Simulation summary

## ScAl3O6 in Cm
r2SCAN results
remark: doubtful
electron band mass: 1.69 m_0